(Ca, Ti)-codoped w-AlN with Ca on 16.7% and Ti on 16.7% of cation sites ((0001)-oriented film at -1% biaxial strain, single Al32Ca8Ti8N48 special quasirandom structure) was studied in r²SCAN (remark: the same calculation in r2SCAN+rVV10 missed its lab check), where its electromechanical coupling coefficient k_t² equals 4.7 %.

Within r²SCAN, w-AlN:Gd with Gd at 33.3% of cation sites (stress-free, Al32Gd16N48 SQS supercell, one configuration) (remark: the same calculation in r2SCAN+rVV10 missed its lab check) is found to have an electromechanical coupling coefficient k_t² of 9.5 %.

Within LDA, w-GaN:Sc with Sc at 41.7% of cation sites ((0001)-oriented film at 0% biaxial strain, single Ga28Sc20N48 special quasirandom structure) (remark: not checked against measurements) is found to have an electromechanical coupling coefficient k_t² of 15.3 %.

wurtzite GaN with Sr on 4.17% of the cation sites and Ti on 4.17% of the cation sites (stress-free, one quasi-random Ga44Sr2Ti2N48 cell) was studied in r²SCAN (remark: not checked against measurements), where its electromechanical coupling coefficient k_t² equals 1.7 %.

w-AlN:Lu with Lu at 16.7% of cation sites ((0001)-oriented film at -1% biaxial strain, single Al40Lu8N48 special quasirandom structure) was studied in PBEsol (remark: the same calculation in r2SCAN+rVV10 missed its lab check), where its electromechanical coupling coefficient k_t² equals 8.9 %.

w-GaN:La with La at 16.7% of cation sites (stress-free, Ga40La8N48 SQS supercell, one configuration) was studied in HSE06 (remark: not checked against measurements), where its electromechanical coupling coefficient k_t² equals 2.2 %.

w-GaN:In with In at 33.3% of cation sites ((0001)-oriented film at -3% biaxial strain, single Ga32In16N48 special quasirandom structure) was studied in r²SCAN (remark: not checked against measurements), where its electromechanical coupling coefficient k_t² equals 0.8 %.

w-GaN with 2.08% As on the anion sublattice (fully relaxed Ga48N47As supercell) was studied in r²SCAN+rVV10 (remark: not checked against measurements), where its electromechanical coupling coefficient k_t² equals 1.5 %.

Within HSE06, wurtzite Ga0.75Sc0.25N with La on 4.17% of the cation sites (stress-free, one quasi-random Ga34Sc12La2N48 cell) (remark: not checked against measurements) is found to have an electromechanical coupling coefficient k_t² of 7.8 %.

Within LDA, wurtzite AlN with In on 8.33% of the cation sites ((0001) film at +2% biaxial strain, one quasi-random Al44In4N48 cell) (remark: the same calculation in r2SCAN+rVV10 missed its lab check) is found to have an electromechanical coupling coefficient k_t² of 12.0 %.

Within r²SCAN, w-AlN:Gd with Gd at 8.33% of cation sites ((0001)-oriented film at -1% biaxial strain, single Al44Gd4N48 special quasirandom structure) (remark: the same calculation in r2SCAN+rVV10 missed its lab check) is found to have an electromechanical coupling coefficient k_t² of 5.6 %.

Within PBEsol, wurtzite Al0.67Sc0.33N with 4.17% Si on the cation sublattice and 4.17% C on the anion sublattice (stress-free, Al30Sc16Si2C2N46 SQS supercell, one configuration) (remark: the same calculation in r2SCAN+rVV10 missed its lab check) is found to have an electromechanical coupling coefficient k_t² of 21.7 %.

Within HSE06, (Li, Hf)-codoped w-AlN with Li on 12.5% and Hf on 25% of cation sites (stress-free, Al30Hf12Li6N48 SQS supercell, one configuration) (remark: the same calculation in r2SCAN+rVV10 missed its lab check) is found to have an electromechanical coupling coefficient k_t² of 31.6 %.

w-GaN:Sc with Sc at 50% of cation sites ((0001)-oriented film at +3% biaxial strain, single Ga24Sc24N48 special quasirandom structure) was studied in r²SCAN (remark: not checked against measurements), where its electromechanical coupling coefficient k_t² equals 41.1 %.

wurtzite GaN with Mg on 6.25% of the cation sites and compensating vacancies on 2.08% of the N sites (stress-free, one quasi-random Ga45Mg3N47 cell) was studied in HSE06 (remark: not checked against measurements), where its electromechanical coupling coefficient k_t² equals 2.1 %.

wurtzite Al0.67Sc0.33N with In on 2.08% of the cation sites (stress-free, one quasi-random Al31Sc16InN48 cell) was studied in HSE06 (remark: the same calculation in r2SCAN+rVV10 missed its lab check), where its electromechanical coupling coefficient k_t² equals 20.9 %.

wurtzite AlN:Zr with 18.8% cation-site substitution and 6.25% of cation sites vacant for charge compensation (stress-free, Al36Zr9N48 SQS supercell, one configuration) was studied in HSE06 (remark: the same calculation in r2SCAN+rVV10 missed its lab check), where its electromechanical coupling coefficient k_t² equals 9.9 %.

Within LDA, wurtzite-structure AlN with an overall cation-site Sc fraction of 33.3% and the dopants filling adjacent cation layers along c in turn (fully relaxed Al32Sc16N48 supercell) (remark: the same calculation in r2SCAN+rVV10 missed its lab check) is found to have an electromechanical coupling coefficient k_t² of 11.2 %.

(Zn, Zr)-codoped w-AlN with Zn on 16.7% and Zr on 16.7% of cation sites ((0001)-oriented film at -1% biaxial strain, single Al32Zn8Zr8N48 special quasirandom structure) was studied in PBEsol (remark: the same calculation in r2SCAN+rVV10 missed its lab check), where its electromechanical coupling coefficient k_t² equals 9.9 %.

w-ZnO:Mg with Mg at 4.17% of cation sites (stress-free, Zn46Mg2O48 SQS supercell, one configuration) was studied in PBEsol (remark: not checked against measurements), where its electromechanical coupling coefficient k_t² equals 7.4 %.

Within r²SCAN+rVV10, (Sr, Hf)-codoped w-AlN with Sr on 25% and Hf on 25% of cation sites (stress-free, Al24Sr12Hf12N48 SQS supercell, one configuration) (remark: this method missed its lab check) is found to have an electromechanical coupling coefficient k_t² of 12.5 %.

(Zn, Ti)-codoped w-AlN with Zn on 16.7% and Ti on 16.7% of cation sites ((0001)-oriented film at -1% biaxial strain, single Al32Zn8Ti8N48 special quasirandom structure) was studied in r²SCAN+rVV10 (remark: this method missed its lab check), where its electromechanical coupling coefficient k_t² equals 5.0 %.

Within r²SCAN+rVV10, (Na, Ga)-codoped w-ZnO with Na on 4.17% and Ga on 4.17% of cation sites (stress-free, Zn44Na2Ga2O48 SQS supercell, one configuration) (remark: not checked against measurements) is found to have an electromechanical coupling coefficient k_t² of 8.8 %.

Within LDA, wurtzite-type AlN containing O at 6.25% of anion sites and charge-balancing cation vacancies at 2.08% of cation sites ((0001) thin film biaxially strained by 0%, Al47N45O3 simulation cell) (remark: the same calculation in r2SCAN+rVV10 missed its lab check) is found to have an electromechanical coupling coefficient k_t² of 8.0 %.

Within PBEsol, wurtzite ZnO with Li on 8.33% of the cation sites and B on 8.33% of the cation sites (stress-free, one quasi-random Zn40Li4B4O48 cell) (remark: not checked against measurements) is found to have an electromechanical coupling coefficient k_t² of 9.4 %.

Within HSE06, w-Zn0.67Mg0.33O with 2.08% Se on the anion sublattice (stress-free, Zn32Mg16O47Se SQS supercell, one configuration) (remark: not checked against measurements) is found to have an electromechanical coupling coefficient k_t² of 11.2 %.

(In, La)-codoped w-AlN with In on 12.5% and La on 12.5% of cation sites (stress-free, Al36In6La6N48 SQS supercell, one configuration) was studied in r²SCAN (remark: the same calculation in r2SCAN+rVV10 missed its lab check), where its electromechanical coupling coefficient k_t² equals 6.2 %.

Within r²SCAN, wurtzite AlN with Y on 33.3% of the cation sites (stress-free, one quasi-random Al32Y16N48 cell) (remark: the same calculation in r2SCAN+rVV10 missed its lab check) is found to have an electromechanical coupling coefficient k_t² of 13.0 %.

Within r²SCAN, w-GaN:Lu with Lu at 16.7% of cation sites ((0001)-oriented film at -3% biaxial strain, single Ga40Lu8N48 special quasirandom structure) (remark: not checked against measurements) is found to have an electromechanical coupling coefficient k_t² of 0.8 %.

w-Zn0.67Mg0.33O:Sr with Sr at 8.33% of cation sites (stress-free, Zn28Mg16Sr4O48 SQS supercell, one configuration) was studied in r²SCAN (remark: not checked against measurements), where its electromechanical coupling coefficient k_t² equals 14.6 %.

(Ca, Ta)-codoped w-GaN with Ca on 16.7% and Ta on 8.33% of cation sites (stress-free, Ga36Ca8Ta4N48 SQS supercell, one configuration) was studied in HSE06 (remark: not checked against measurements), where its electromechanical coupling coefficient k_t² equals 3.1 %.

Within r²SCAN+rVV10, wurtzite AlN with 4.17% Be on the cation sublattice and 4.17% O on the anion sublattice (stress-free, Al46Be2N46O2 SQS supercell, one configuration) (remark: this method missed its lab check) is found to have an electromechanical coupling coefficient k_t² of 7.1 %.